Al₃Pt₂Y (space group P6/mmm) by HSE06 -> near-Fermi-level density of states (DOS, window half-width ≈ 0.4 eV) 0.314 states/eV per atom